First-principles data

compound; symmetry; system; theory; remark; total spin magnetic moment of the cell [μ_B]; largest single-site spin moment (m_max) [μ_B]
orthorhombic Ag2FeSnSe4; Pmn21; antimony atom occupying a tin lattice site, substitution level 1/4; LC-ωPBE; -; 1; 3.588
tetragonal CuSO4; P-42c; neutral argon at an interstitial site, 24-site supercell; hybrid DFT (HSE06); -; 4; 0.773
Na2NbVS4; P-6m2; neutral S-on-Na antisite, 32-atom cell; DFT (PBEsol); doubtful; 0.284; 0.046
orthorhombic RbO4Br; Pnma; neutral hydrogen at an interstitial site, 48-site supercell; rev-vdW-DF2; -; 1; 0.466